| compound | case | functional | remark | segregation-induced change in ideal GB tensile strength relative to the clean GB [%] |
|---|---|---|---|---|
| substitutional Bi at the Σ5(210)[001] symmetric tilt grain boundary in fcc Cu | 30-site bicrystal (narrowest width 3.6 Å, GBs 12 Å apart) with one Bi per 0.14 nm² of GB, stretched normal to the GB plane at 0 K with the lateral cell vectors frozen | DFT (PBEsol) | not checked against measurements | -42.9 |
| substitutional Th at the Σ5(210)[001] symmetric tilt grain boundary in fcc Ir | 30-site bicrystal (narrowest width 3.9 Å, GBs 13 Å apart) with one Th per 0.17 nm² of GB, stretched normal to the GB plane at 0 K with the lateral cell vectors frozen | r2SCAN meta-GGA | not checked against measurements; the clean boundary gave way in part first, so it may depend much on the loading steps | -23.9 |
| interstitial O at the Σ9 (114)[1-10] symmetric tilt grain boundary in bcc W | one O atom per 0.21 nm² of boundary, pulled along its normal at 0 K with the lateral lattice held, 34-site bicrystal 4.5 Å across at its narrowest with boundaries 13 Å apart | RPBE | not checked against measurements; the boundary with O rearranged before its highest stress | -20.4 |